| formula | space group | system | functional | remark | result | measured |
|---|---|---|---|---|---|---|
| Br<sub>2</sub>ClLu | P1, no. 1 | - | GAM | - | one-third of the trace of the high-frequency dielectric tensor 3.289; orientationally averaged refractive index in the long-wavelength limit 1.814 | - |
| Br<sub>3</sub>ClKRbTl<sub>2</sub> | Pm, no. 6 | - | DFT-PBEsol | - | one-third of the trace of the high-frequency dielectric tensor 3.478; orientationally averaged refractive index in the long-wavelength limit 1.865 | - |
| Ca$_4$RbKCs$_2$Sb$_4$ | I4mm | [100] axis strained by -1.5%, remaining dimensions unchanged | r2SCAN+D4 | - | one-third of the trace of the high-frequency dielectric tensor 5.509; orientationally averaged refractive index in the long-wavelength limit 2.347 | - |
| Ba2CdB2O6 | C2/m | +3% uniaxial strain along [010] | N12 | - | one-third of the trace of the high-frequency dielectric tensor 3.436; orientationally averaged refractive index in the long-wavelength limit 1.853 | - |
| Br<sub>3</sub>ClH<sub>3</sub>I<sub>2</sub>Li<sub>3</sub> | Cm, no. 8 | -0.5% biaxial strain in the (001) plane | r2SCAN+D3(BJ)-ATM | - | one-third of the trace of the high-frequency dielectric tensor 2.823; orientationally averaged refractive index in the long-wavelength limit 1.680 | - |
| CsF<sub>3</sub>O<sub>3</sub>Rb<sub>2</sub>W | R3, no. 146 | - | DFT-PBEsol | - | one-third of the trace of the high-frequency dielectric tensor 2.628; orientationally averaged refractive index in the long-wavelength limit 1.621; Δn (n<sub>e</sub> − n<sub>o</sub>) -0.053 | - |
| Cu$_2$GaBTe$_3$Se | P1, triclinic | - | DFT-PBEsol | doubtful | one-third of the trace of the high-frequency dielectric tensor 12.86; orientationally averaged refractive index in the long-wavelength limit 3.586 | - |
| NaLi2LaSb2 | P-3m1 | - | DFT-PBEsol | doubtful | one-third of the trace of the high-frequency dielectric tensor 14.37; orientationally averaged refractive index in the long-wavelength limit 3.791 | - |
| Cl<sub>6</sub>NaRb<sub>2</sub>Tl | R-3, no. 148 | - | DFT-PBEsol | - | one-third of the trace of the high-frequency dielectric tensor 3.086; orientationally averaged refractive index in the long-wavelength limit 1.757 | - |
| AuRbS<sub>2</sub>Se | C2/c, no. 15 | - | r2SCAN+D3(BJ)-ATM | - | one-third of the trace of the high-frequency dielectric tensor 5.043; orientationally averaged refractive index in the long-wavelength limit 2.246 | - |
| brownmillerite-type In<sub>2</sub>O<sub>5</sub>Sr<sub>2</sub> | - | +1.2% biaxial strain in the (100) plane | DFT-PBEsol | doubtful | one-third of the trace of the high-frequency dielectric tensor 4.343; orientationally averaged refractive index in the long-wavelength limit 2.084 | - |
| cubic AsB | - | - | r2SCAN+D4 | - | one-third of the trace of the high-frequency dielectric tensor 9.287; orientationally averaged refractive index in the long-wavelength limit 3.047; Δn (n<sub>e</sub> − n<sub>o</sub>) 0.000 | refractive index 3.29 (zincblende, 298 K) |
| AlGa<sub>3</sub>InN<sub>5</sub> | R3m, no. 160 | - | DFT-PBEsol | doubtful | one-third of the trace of the high-frequency dielectric tensor 6.419; average lattice thermal conductivity at 300 K 65.64 W/m-K; phonon thermal conductivity perpendicular to the c-axis at 300 K 82.46 W/m-K; c-axis phonon thermal conductivity κ<sub>ph</sub> at T = 300 K 31.98 W/m-K; orientation-averaged phonon thermal conductivity at 300 K for isotopically pure material 70.77 W/m-K; orientationally averaged refractive index in the long-wavelength limit 2.534 | - |
| I<sub>6</sub>Rb<sub>2</sub>Te | Fm-3m, no. 225 | on the lattice of Cs2TeI6 | EV93 | - | one-third of the trace of the high-frequency dielectric tensor 4.551; orientationally averaged refractive index in the long-wavelength limit 2.133; Δn (n<sub>e</sub> − n<sub>o</sub>) 0.000 | - |
| Ba<sub>2</sub>Cd<sub>3</sub>O<sub>6</sub>Zn | C2, no. 5 | - | DFT (r2SCAN) | doubtful | one-third of the trace of the high-frequency dielectric tensor 4.730; orientationally averaged refractive index in the long-wavelength limit 2.175 | - |
| K<sub>2</sub>RbSc<sub>3</sub>Te<sub>6</sub> | Cm, no. 8 | - | AK13 | - | one-third of the trace of the high-frequency dielectric tensor 6.122; orientationally averaged refractive index in the long-wavelength limit 2.474 | - |
| Cu$_2$GaBTe$_4$ | I-4 | - | DFT-PBEsol | doubtful | one-third of the trace of the high-frequency dielectric tensor 13.20; orientationally averaged refractive index in the long-wavelength limit 3.633 | - |
| HfO<sub>4</sub>Zr | Pc, no. 7 | - | DFT-PBEsol | - | one-third of the trace of the high-frequency dielectric tensor 5.329; orientationally averaged refractive index in the long-wavelength limit 2.308 | - |
| F<sub>6</sub>InThTl | P-6, no. 174 | - | DFT-PBEsol | - | one-third of the trace of the high-frequency dielectric tensor 3.542; orientationally averaged refractive index in the long-wavelength limit 1.882 | - |
| AgAlOS<sub>3</sub>Zn<sub>2</sub> | Cm, no. 8 | - | r2SCAN+D4 | - | one-third of the trace of the high-frequency dielectric tensor 5.310; orientationally averaged refractive index in the long-wavelength limit 2.304 | - |
| AgBrCl<sub>3</sub>Na<sub>3</sub> | Pm-3m, no. 221 | - | AM05 | - | one-third of the trace of the high-frequency dielectric tensor 3.231; orientationally averaged refractive index in the long-wavelength limit 1.797; Δn (n<sub>e</sub> − n<sub>o</sub>) 0.000 | - |
| BiNbOs | F-43m, no. 216 | - | DFT-PBEsol | doubtful | one-third of the trace of the high-frequency dielectric tensor 25.35; average lattice thermal conductivity at 300 K 13.27 W/m-K; orientation-averaged phonon thermal conductivity at 300 K for isotopically pure material 13.32 W/m-K; orientationally averaged refractive index in the long-wavelength limit 5.035 | - |
| Al<sub>4</sub>As<sub>3</sub>Sb | R3m, no. 160 | - | DFT-PBEsol | doubtful | one-third of the trace of the high-frequency dielectric tensor 10.28; orientationally averaged refractive index in the long-wavelength limit 3.207 | - |
| Sr2ScNbO6 | R-3 | on the lattice of Sr2ScBiO6 | DFT (r2SCAN) | - | one-third of the trace of the high-frequency dielectric tensor 4.512; orientationally averaged refractive index in the long-wavelength limit 2.124; Δn (n<sub>e</sub> − n<sub>o</sub>) -0.019 | - |
| Al6WO12 | R-3 | at 6 GPa | DFT (LDA) | - | one-third of the trace of the high-frequency dielectric tensor 4.287; orientationally averaged refractive index in the long-wavelength limit 2.071; Δn (n<sub>e</sub> − n<sub>o</sub>) -0.042 | - |
| CaS<sub>2</sub>Sn<sub>2</sub>SrTe<sub>2</sub> | P2/m, no. 10 | - | DFT-PBEsol | doubtful | one-third of the trace of the high-frequency dielectric tensor 10.41; orientationally averaged refractive index in the long-wavelength limit 3.227 | - |
| O<sub>3</sub>Y<sub>2</sub> | C2/m, no. 12 | - | AK13 | - | one-third of the trace of the high-frequency dielectric tensor 4.037; orientationally averaged refractive index in the long-wavelength limit 2.009 | O3Y2 (Ia-3): electronic permittivity 3.7 (square of refractive index), refractive index 1.92 (at 589 nm) |
| Cs4Au2PSb | Amm2 | - | r2SCAN+D3(BJ)-ATM | - | one-third of the trace of the high-frequency dielectric tensor 6.271; orientationally averaged refractive index in the long-wavelength limit 2.504 | - |
| Cd4MgBeSe5Te | Cm | - | DFT-PBEsol | doubtful | one-third of the trace of the high-frequency dielectric tensor 7.057; orientationally averaged refractive index in the long-wavelength limit 2.656 | - |
| ZnCd3Te3S | Cm | - | DFT (r2SCAN) | doubtful | one-third of the trace of the high-frequency dielectric tensor 7.227; orientationally averaged refractive index in the long-wavelength limit 2.688 | - |
| Cd<sub>2</sub>Mg<sub>3</sub>S<sub>2</sub>Se<sub>4</sub>Zn | P1, no. 1 | - | DFT-PBEsol | - | one-third of the trace of the high-frequency dielectric tensor 5.630; orientationally averaged refractive index in the long-wavelength limit 2.373 | - |
| O<sub>2</sub>Se | P4<sub>1</sub>2<sub>1</sub>2, no. 92 | - | DFT-PBEsol | - | one-third of the trace of the high-frequency dielectric tensor 5.196; orientationally averaged refractive index in the long-wavelength limit 2.280; Δn (n<sub>e</sub> − n<sub>o</sub>) 0.116 | O2Se (P42/mbc): refractive index 1.76 (at 589 nm), size of the birefringence 0.03 (at 589 nm) |